At the r²SCAN level, Te substituting for Se in Cd2OSe (Pnma) (25% Te) shows a lattice parameter a of 6.181 Å, a b of 3.854 Å, a lattice constant c of 14.07 Å, an average distance from the dopant site to its 5 nearest neighbors of 2.942 Å and a change in cell volume per atom of 3.103 %.
At the PBEsol+DMFT level, the (001) surface of Hf2CoN2 (I4/mmm) (17.4 Å film) shows a largest lasting magnetic moment of any d shell in the paramagnetic regime of 0.431 μ_B, a maximum short-time (τ = 0) d-shell moment of 1.423 μ_B and a quasiparticle mass enhancement factor m*/m$_{b}$ of 1.774.
At the MEAM (force field) level, Ag$_{3}$Cu$_{7}$ (P4mm) shows a V/N of 13 Å3/atom.
According to r²SCAN, Sc8As4S3 (C2/m) has a lattice parameter a of 10.64 Å, a b of 10.65 Å, a lattice constant c of 7.509 Å and a conventional unit-cell parameter β of 134.7 °.
At the BEEF-vdW level, the (11-20) surface of AuGaN$_{2}$Zr$_{4}$ (P-6m2) (film 8.1 angstroms in thickness) shows an electron work function of 3.4 eV.
According to GGA-PBEsol, the point defect Zn$_{Ge}$ in GeHf$_{2}$Si$_{7}$Ti$_{2}$ (C2) (1-in-4 replacement) has an electronic density of states near the Fermi level (within about 0.4 eV) of 0.376 states/eV per atom.
At the HSE level, Na substituting for Nb in palmierite-type Ba3Nb2O8 (R-3m) (1 in 4) (remark: doubtful) shows a calculated widest band gap in the vicinity of the Fermi level of 1.905 eV.
At the DFT-LDA level, the point defect As$_{Ga}^{0}$ (site 2 of 3) in Al$_{5}$As$_{8}$Ga$_{3}$ (Pm) (64-atom cell, μ$_{i}$ = μ$_{i}$(pure element)) (remark: doubtful: it includes the strain energy of another functional's geometry) shows an E$_{form}$ of 2.0 eV.
According to DD-RSH-CAM, Mg$_{2}$O$_{4}$Si (Fd-3m) has a calculated widest band gap in the vicinity of the Fermi level of 9.387 eV and a calculated HOMO-LUMO energy gap ΔE$_{HL}$ of 9.387 eV. When Mg2O4Si (forsterite, Pnma) is measured, the band gap is 8.8 eV (298 K, approximate value).
According to r²SCAN+rVV10, the point defect Si$_{Bi}$ in Bi$_{2}$GeTe$_{4}$ (R-3m) (1-in-8 replacement) has a ΔE$_{sub}$ of 1.3 eV.
At the GGA-PBEsol level, the point defect Sn$_{Ga}$ in Ga$_{2}$Se$_{5}$ (I4/m) (1-in-8 replacement) shows a ΔE$_{sub}$ of 1.2 eV.
At the HSE level, ScGa5Al2N8 (Cm) shows a calculated widest band gap in the vicinity of the Fermi level of 3.683 eV and a calculated HOMO-LUMO energy gap ΔE$_{HL}$ of 3.683 eV.
At the GW (G₀W₀@PBEsol) level, the point defect Sb$_{As}$ in AsITe (C2/m) (1-in-12 replacement) shows a calculated widest band gap in the vicinity of the Fermi level of 0.917 eV and a calculated HOMO-LUMO energy gap ΔE$_{HL}$ of 0.917 eV.
At the r²SCAN level, Au$_{8}$Ti (I4/mmm) shows a lattice parameter a of 8.941 Å and a lattice constant c of 3.917 Å.
According to GGA-PBEsol, the point defect V$_{As}^{0}$ (site 2 of 3) in AlAs$_{3}$Ga$_{5}$P$_{3}$ (P3m1) (36-atom host supercell) (remark: doubtful) has a net magnetic moment of the simulation cell (spin only) of 0.500 μ_B and a highest spin moment of any atom of 0.051 μ_B.
According to GW (G₀W₀@r²SCAN), Cd2Zn3STe4 (Cm) has a calculated widest band gap in the vicinity of the Fermi level of 1.086 eV and a calculated HOMO-LUMO energy gap ΔE$_{HL}$ of 1.086 eV.